{"formula": "amorphous HfO₂ surface with F at an areal density of 6.7 atoms/nm²", "case": "F atom (bonded to 2 Hf of the surface) of reacted ClF3 (split into ClF2 (on Hf) and F (on Hf)), 0.84 nm⁻² coverage", "xc": "HSE06 ΔSCF on r2SCAN+rVV10 geometries", "remark": "its lab check passed, but had no case like this; one small patch, and a learned potential made the glass; the surface is metastable, as it has a lower form; other products may be lower", "core-level F 1s binding energy (from the vacuum level of the adsorbate-free surface, calibrated to one measured line) [eV]": 689.92}
{"formula": "(0001) surface of β-Si₃N₄ with 6.0 F/nm² and 6.0 NH/nm²", "case": "surface F atom (bonded to Si, and to Al of the adsorbate; level with the adsorbate-free surface's top heavy atom) beside intact adsorbed AlCl3, 0.67 nm⁻² coverage", "xc": "r2SCAN ΔSCF on r2SCAN+rVV10 geometries", "remark": "its lab check passed, but had no case like this", "core-level F 1s binding energy (from the vacuum level of the adsorbate-free surface, calibrated to one measured line) [eV]": 693.50}